DFT results

Crystal & Symmetry & Case & Method & Remark & Result \\
\hline
β-InSe & P63/mmc & Co substituting for Se, 25% Co & revTPSS & doubtful & total spin magnetic moment of the cell 0.264 μ_B; highest spin moment of any atom 0.302 μ_B \\
InCrO$_2$ & R$\bar{3}$m & substitutional Mg impurity at the Cr site, 1-in-7 replacement & r2SCAN+rVV10 & doubtful: the moment doesn't fit the electron count, so bands are partly filled on this k-mesh & total spin magnetic moment of the cell 17.33 μ_B; highest spin moment of any atom 2.512 μ_B \\
ZrS3 & P21/m & Mg substituting for Zr, 1 in 8 & r2SCAN+D3(BJ)-ATM & - & total spin magnetic moment of the cell 2 μ_B; highest spin moment of any atom 0.282 μ_B \\
LiLa2RuO6 & C2/m & Mn substituting for Ru, 1 in 4 & r2SCAN & not the ground state & total spin magnetic moment of the cell 11 μ_B; highest spin moment of any atom 2.592 μ_B \\
ZrRu2Sn & P4/mmm & neutral Zr-on-Ru antisite, 32-atom cell & PBEsol & doubtful: the moment doesn't fit the electron count, so bands are partly filled on this k-mesh & total spin magnetic moment of the cell 0.829 μ_B; highest spin moment of any atom 0.334 μ_B \\
half-Heusler VCoGe & - & neutral Ge antisite on the vanadium site, 24-atom simulation cell & OFR2 & - & total spin magnetic moment of the cell 0.996 μ_B; highest spin moment of any atom 0.109 μ_B \\
K3BiAs6Se12 & P-3 & neutral H interstitial, 44-atom cell & LDA & - & total spin magnetic moment of the cell 1 μ_B; highest spin moment of any atom 0.343 μ_B \\
Ag$_2$Cr$_3$TaS$_8$ & P2/m & neutral H interstitial, 28-atom simulation cell & SOGGA & not the ground state & total spin magnetic moment of the cell 19 μ_B; highest spin moment of any atom 2.857 μ_B \\
SrMnCr2O8 & P-3 & Mo substituting for Cr, 1 in 6 & r2SCAN+rVV10 & not the ground state & total spin magnetic moment of the cell 15 μ_B; highest spin moment of any atom 4.060 μ_B \\
CoGa2S4 & I-4 & In substituting for Co, 20% In & r2SCAN & - & total spin magnetic moment of the cell 11 μ_B; highest spin moment of any atom 2.284 μ_B \\
Mg2FeTaO6 & R3 & Cl substituting for O (site 1 of 2), 16.7% Cl & r2SCAN & not the ground state & total spin magnetic moment of the cell 4 μ_B; highest spin moment of any atom 3.429 μ_B \\
TiSi$_7$C$_8$ & Cm & substitutional P impurity at the C site (site 6 of 8), 1-in-16 replacement & PBEsol & doubtful: the moment doesn't fit the electron count, so bands are partly filled on this k-mesh & total spin magnetic moment of the cell 0.819 μ_B; highest spin moment of any atom 0.236 μ_B \\
ordered HfSnS$_{2.5}$Se$_{1.5}$ & P3m1 & substitutional As impurity at the S site (site 4 of 5), 1-in-15 replacement & rVV10 & doubtful: the moment doesn't fit the electron count, so bands are partly filled on this k-mesh & total spin magnetic moment of the cell 0.745 μ_B; highest spin moment of any atom 0.126 μ_B \\
copper molybdate-III & - & substitutional Cl impurity at the O site (next to 1 Cu and 2 Mo), x_Cl = 12.5% & vdW-DF-cx & not the ground state & total spin magnetic moment of the cell 1 μ_B; highest spin moment of any atom 0.399 μ_B \\
KAuSe & Cmcm & substitutional Hg impurity at the Au site, 1-in-8 replacement & mBEEF & - & total spin magnetic moment of the cell 0.999 μ_B; highest spin moment of any atom 0.218 μ_B \\
zinc-blende cadmium telluride & F$\bar{4}$3m & substitutional Nb impurity at the Cd site, x_Nb = 12.5% & HSE06 & - & total spin magnetic moment of the cell 2.933 μ_B; highest spin moment of any atom 1.927 μ_B \\
In3AlAs4 & P-4m2 & neutral In-on-As antisite (next to 2 Al and 2 In), 32-atom cell & LDA & - & total spin magnetic moment of the cell 0.003 μ_B; highest spin moment of any atom 0.000 μ_B \\
zirconium molybdate & C2/m & substitutional Ta impurity at the Mo site, 1-in-8 replacement & rVV10 & - & total spin magnetic moment of the cell 1 μ_B; highest spin moment of any atom 0.590 μ_B \\
La$_2$Y$_2$Lu$_2$O$_9$ & P$\bar{3}$m1 & substitutional Zr impurity at the Y site, 1-in-6 replacement & r2SCAN+D3(BJ)-ATM & - & total spin magnetic moment of the cell 1 μ_B; highest spin moment of any atom 0.063 μ_B \\
CaMgTi$_2$O$_6$ & R3 & substitutional Cu impurity at the Mg site, 1-in-4 replacement & PBEsol+U & - & total spin magnetic moment of the cell 0.999 μ_B; highest spin moment of any atom 0.563 μ_B \\
SiN2 & Pa-3 & Au substituting for Si, 1 in 8 & vdW-DF2 & - & total spin magnetic moment of the cell 0.999 μ_B; highest spin moment of any atom 0.347 μ_B \\
Ruddlesden-Popper Ba2SnO4 & I4/mmm & C substituting for O (next to 1 Sn), 1 in 20 & PBEsol & - & total spin magnetic moment of the cell 2 μ_B; highest spin moment of any atom 1.150 μ_B \\
Cs$_2$CaH$_4$ & I4/mmm & neutral vacant H site (1-fold site), 35-atom simulation cell & r2SCAN & - & total spin magnetic moment of the cell 1 μ_B; highest spin moment of any atom 0.034 μ_B \\
CsRbTeF$_6$ & P3 & neutral vacant F site (4-fold site), 27-atom simulation cell & r2SCAN & - & total spin magnetic moment of the cell 1 μ_B; highest spin moment of any atom 0.233 μ_B \\
antifluorite magnesium germanide & Fm$\bar{3}$m & substitutional P impurity at the Mg site, 1-in-16 replacement & PBEsol & doubtful & total spin magnetic moment of the cell 0.331 μ_B; highest spin moment of any atom 0.067 μ_B \\
RuNi$_2$Cu & P$\bar{6}$m2 & neutral Ru antisite on the Cu site, 36-atom simulation cell & r2SCAN+rVV10 & doubtful & total spin magnetic moment of the cell 6.25 μ_B \\
YCuS$_2$ & P2$_1$2$_1$2$_1$ & substitutional N impurity at the S site (site 1 of 2), 1-in-16 replacement & r2SCAN+D3(BJ) & doubtful: the moment doesn't fit the electron count, so bands are partly filled on this k-mesh & total spin magnetic moment of the cell 0.744 μ_B; highest spin moment of any atom 0.129 μ_B \\
LiBaAlF$_6$ & P312 & neutral vacant F site, 27-atom simulation cell & r2SCAN & - & total spin magnetic moment of the cell 1 μ_B; highest spin moment of any atom 0.088 μ_B \\
CaCr$_2$HfO$_6$ & R3 & substitutional Sn impurity at the Cr site (site 1 of 2), 1-in-8 replacement & r2SCAN+rVV10 & - & total spin magnetic moment of the cell 4 μ_B; highest spin moment of any atom 2.737 μ_B \\
Mg$_3$Cd$_3$Se$_5$Te & P3m1 & substitutional As impurity at the Se site (site 5 of 5), 1-in-20 replacement & r2SCAN+D4 & doubtful & total spin magnetic moment of the cell 0.929 μ_B \\
Rb$_2$K$_2$HgP$_2$ & R$\bar{3}$m & substitutional Al impurity at the Hg site, 1-in-4 replacement & BEEF-vdW & doubtful: the moment doesn't fit the electron count, so bands are partly filled on this k-mesh & total spin magnetic moment of the cell 0.750 μ_B; highest spin moment of any atom 0.018 μ_B \\
Cu$_2$CdSiS$_3$Te & Cm & substitutional Bi impurity at the S site (site 1 of 2), 1-in-12 replacement & PBEsol+D3 & doubtful & total spin magnetic moment of the cell 0.015 μ_B; highest spin moment of any atom 0.002 μ_B \\